Computed values

| Formula | System | Theory | Remark | d_O-Si [Å] | O(surface)-Zr(adsorbate) bond distance [Å] |
|---|---|---|---|---|---|
| α-cristobalite SiO2(101) with 4.9 single silanols per nm² | surface O atom (bonded to Si, and to Zr of the adsorbate; 0.3 Å below the adsorbate-free surface's top heavy atom) beside the adsorbed product of the step O-Zr(NEtMe)3* + H2O → O-Zr(NEtMe)2(OH)* + HNEtMe (earlier: Zr(NEtMe)4 binds at O-H and loses NEtMe as HNEtMe), coverage 0.61 per nm² | r2SCAN+rVV10 | the product may have lower forms | 1.59 | 2.00 |